transition-state theory on rev-vdW-DF2//r²SCAN+rVV10 run on amorphous Si3N4 surface with 4.3 NH2 nm⁻² and 4.3 NH nm⁻², reaction [C6H4N3]* + MoCl5 → Cl* + [C6H4N3]MoCl4 at a full inhibitor layer of benzotriazole (bound by benzotriazole + NH2* → C6H4N3* + NH3; 3.4 per nm²), 1.16 nm² cell, gas at 10 Pa (remark: not checked against measurements; from a constrained structure, not a true saddle; its edge-sharing tetrahedra may be unusually reactive; one patch of a glass that a learned potential made; the slab has a lower form; with estimated vibrations) finished: log10 of the net rate per site in s⁻¹ at 250 °C, ignoring competing reactions = -9.3, log10 of the net rate per site in s⁻¹ at 400 °C, ignoring competing reactions = -7.7, log10 of the net rate per site in s⁻¹ at 550 °C, ignoring competing reactions = -6.6
transition-state theory on ωB97M-V//r²SCAN+rVV10 run on amorphous Al2O3 with 7.2 OH/nm², reaction MoO2Br2 → MoO2Br* + Br* at a full inhibitor layer of acetylacetone (enol) (bound by Hacac + OH* → C5H7O2* + H2O; 3.6 per nm²), less one molecule per cell,, 1.11 nm² cell, gas at 10 Pa (remark: not checked against measurements; a product has no bond to the surface, and might desorb; from a constrained structure, not a true saddle; one patch of a glass that a learned potential made; the product can fall back, so it assumes a further step that takes 1 s; the slab has a lower form; with estimated vibrations) finished: log10 of the net rate per site in s⁻¹ at 250 °C, ignoring competing reactions = -2.1, log10 of the net rate per site in s⁻¹ at 400 °C, ignoring competing reactions = -4.7, log10 of the net rate per site in s⁻¹ at 550 °C, ignoring competing reactions = -6.4
transition-state theory on rev-vdW-DF2//r²SCAN+rVV10 run on pristine Ru(0001), reaction Hf(NMe2)4 → C8H23HfN4* + H* (by C-H scission; Hf(NMe2)4 = tetrakis(dimethylamido)hafnium) at a full inhibitor layer of acetic acid (bound by AcOH → C2H3O2* + ½ H2; 7.6 per nm²), less one molecule per cell,, 1.57 nm² cell, gas at 10 Pa (remark: not checked against measurements; a product has no bond to the surface, and might desorb; an unconfirmed saddle; assumes that the H is carried off; with estimated vibrations) finished: log10 of the net rate per site in s⁻¹ at 150 °C, ignoring competing reactions = -13.2, log10 of the net rate per site in s⁻¹ at 250 °C, ignoring competing reactions = -12.0, log10 of the net rate per site in s⁻¹ at 350 °C, ignoring competing reactions = -11.1
transition-state theory on optB88-vdW//r²SCAN+rVV10 run on amorphous SiO2 with 4.1 OH/nm², reaction O-[C4H12NSi]* + WCl5 → O-WCl4* + [C4H12NSi]Cl at a full inhibitor layer of bis(dimethylamino)dimethylsilane (bound by SiMe2(NMe2)2 + H* → SiC4H12N* + C2H7N; 2.1 per nm²), 1.45 nm² cell, gas at 10 Pa (remark: not checked against measurements; one patch of a glass that a learned potential made; the slab has a lower form; with estimated vibrations) finished: log10 of the net rate per site in s⁻¹ at 250 °C, ignoring competing reactions = -17.2, log10 of the net rate per site in s⁻¹ at 400 °C, ignoring competing reactions = -13.4, log10 of the net rate per site in s⁻¹ at 550 °C, ignoring competing reactions = -10.9
transition-state theory on r²SCAN+rVV10 run on pristine Mo(110), reaction Mo(NtBu)2(NMe2)2 → Mo(NtBu)2(NMe2)* + NMe2* (Mo(NtBu)2(NMe2)2 = bis(tert-butylimido)bis(dimethylamido)molybdenum) at a full inhibitor layer of 3-hexyne (bound by hexyne → C6H9* + ½ H2; 3.3 per nm²), 1.54 nm² cell, gas at 10 Pa (remark: not checked against measurements; from a constrained structure, not a true saddle; the final products' energy is unknown; with estimated vibrations) finished: log10 of the net rate per site in s⁻¹ at 150 °C, ignoring competing reactions = -43.9, log10 of the net rate per site in s⁻¹ at 250 °C, ignoring competing reactions = -37.0, log10 of the net rate per site in s⁻¹ at 350 °C, ignoring competing reactions = -32.2
transition-state theory on optB88-vdW//r²SCAN+rVV10 run on bare Cu(111), reaction Ta(NMe2)5 → Ta(NMe2)4* + NMe2* (Ta(NMe2)5 = pentakis(dimethylamido)tantalum) at a full inhibitor layer of butanethiol (bound by BuSH → C4H9S* + ½ H2; 6.1 per nm²), less one molecule per cell,, 1.48 nm² cell, gas at 10 Pa (remark: not checked against measurements; a product has no bond to the surface, and might desorb; a surface atom is drawn up, over an unknown barrier; an unconfirmed saddle; the product can fall back, so it assumes a further step that takes 1 s; with estimated vibrations) finished: log10 of the net rate per site in s⁻¹ at 150 °C, ignoring competing reactions = -29.6, log10 of the net rate per site in s⁻¹ at 250 °C, ignoring competing reactions = -26.8, log10 of the net rate per site in s⁻¹ at 350 °C, ignoring competing reactions = -24.9
transition-state theory on optB88-vdW//r²SCAN+rVV10 run on pristine W(110), reaction [C6H5N3]* + Mo(CO)6 → [C6H5N3]Mo(CO)5* + CO at a full inhibitor layer of benzotriazole (bound by benzotriazole → C6H5N3*; 2.0 per nm²), 1.48 nm² cell, gas at 10 Pa (remark: not checked against measurements; with estimated vibrations) finished: log10 of the net rate per site in s⁻¹ at 150 °C, ignoring competing reactions = -9.4, log10 of the net rate per site in s⁻¹ at 250 °C, ignoring competing reactions = -8.1, log10 of the net rate per site in s⁻¹ at 350 °C, ignoring competing reactions = -7.2
transition-state theory on optB88-vdW//r²SCAN+rVV10 run on Si(100)-(2×1):H with one H per dimer atom, reaction Si-H* + SiHCl3 → Si-Cl* + SiH2Cl2, 1.18 nm² cell, gas at 10 Pa (remark: r2SCAN+rVV10 missed its lab check on sticking probabilities) finished: log10 of the net rate per site in s⁻¹ at 150 °C, ignoring competing reactions = -13.1, log10 of the net rate per site in s⁻¹ at 250 °C, ignoring competing reactions = -10.5, log10 of the net rate per site in s⁻¹ at 350 °C, ignoring competing reactions = -8.7, log10 of the net rate per site in s⁻¹ at 450 °C, ignoring competing reactions = -7.4
transition-state theory on optB88-vdW//r²SCAN+rVV10 run on bare TiN(100), reaction MoO2Br2 → MoO2Br2* (between the inhibitors) at a full inhibitor layer of aniline (bound by aniline → C6H6N* + ½ H2; 4.5 per nm²), 1.78 nm² cell, gas at 10 Pa (remark: not checked against measurements; from a constrained structure, not a true saddle; its electronic state is in doubt; the top may be a constrained point on the way into the layer; with estimated vibrations) finished: log10 of the net rate per site in s⁻¹ at 250 °C, ignoring competing reactions = -5.9, log10 of the net rate per site in s⁻¹ at 400 °C, ignoring competing reactions = -4.8, log10 of the net rate per site in s⁻¹ at 550 °C, ignoring competing reactions = -4.1
transition-state theory on rev-vdW-DF2//r²SCAN+rVV10 run on amorphous HfO2 with 6.7 OH/nm², reaction [C4H9O3P]H* + Hf(OtBu)4 → [C4H9O3P]Hf(OtBu)3* + tBuOH (Hf(OtBu)4 = tetrakis(tert-butoxo)hafnium) at a full inhibitor layer of butylphosphonic acid (bound by BuPO3H2 + OH* → PC4H10O3* + H2O; 3.3 per nm²), less one molecule per cell,, 1.19 nm² cell, gas at 10 Pa (remark: not checked against measurements; crowded by its periodic images; one patch of a glass that a learned potential made; other bonds change too; with estimated vibrations) finished: log10 of the net rate per site in s⁻¹ at 150 °C, ignoring competing reactions = -4.9, log10 of the net rate per site in s⁻¹ at 250 °C, ignoring competing reactions = -5.2, log10 of the net rate per site in s⁻¹ at 350 °C, ignoring competing reactions = -5.3
transition-state theory on HSE06-D3(BJ)//r²SCAN+rVV10 run on amorphous TiO2 with 4.1 OH/nm², reaction MoOF4 → MoOF3* + F*, 1.46 nm² cell, gas at 10 Pa (remark: r2SCAN+rVV10 missed its lab check on sticking probabilities; a lower path may exist; one patch of a glass that a learned potential made; the product can fall back, so it assumes a further step that takes 1 s; with estimated vibrations) finished: log10 of the net rate per site in s⁻¹ at 150 °C, ignoring competing reactions = -1.1, log10 of the net rate per site in s⁻¹ at 250 °C, ignoring competing reactions = -2.6, log10 of the net rate per site in s⁻¹ at 350 °C, ignoring competing reactions = -4.4, log10 of the net rate per site in s⁻¹ at 450 °C, ignoring competing reactions = -5.8
transition-state theory on r²SCAN+rVV10 run on amorphous WO3 with 4.1 OH per nm² (a model of tungsten's native oxide), reaction aniline → NHPh* + H* (by N-H scission), 1.46 nm² cell, gas at 10 Pa (remark: this method missed its lab check on sticking probabilities; one patch of a glass that a learned potential made; the product can fall back, so it assumes a further step that takes 1 s; with estimated vibrations) finished: log10 of the net rate per site in s⁻¹ at 150 °C, ignoring competing reactions = -9.8, log10 of the net rate per site in s⁻¹ at 250 °C, ignoring competing reactions = -10.5, log10 of the net rate per site in s⁻¹ at 350 °C, ignoring competing reactions = -11.0, log10 of the net rate per site in s⁻¹ at 450 °C, ignoring competing reactions = -11.4